Calculated properties

With r²SCAN, we obtain for hexagonal ZrHf (P-6m2) a volume of 23 Å³ per atom.